Q: What does WC give for La2AsSb [P6_3/mmc] (remark: doubtful: it includes the strain energy of another functional's geometry)?
A: The formation energy from the elements is -1.32 eV atom⁻¹.

Q: What does PBEsol+DMFT give for Cs3MnH5 [I4/mcm]?
A: The largest screened d-shell local moment in the paramagnetic phase is 4.723 μ_B and the instantaneous d-shell moment (maximum over sites) is 4.753 μ_B.

Task: estimate the DFT-PBEsol result for the (001) surface of Pt7Ag5 [C2/m] (13.7 Å film).
Answer: γ_surf 1.50 J m⁻²

Q: What does DFT-HSE06 give for Mn on the Mo site (MnMo) in beta-Mn-type Mo3Al2C (1 in 12) (remark: doubtful: the cell isn't fully relaxed)?
A: The substitutional energy is -0.03 eV.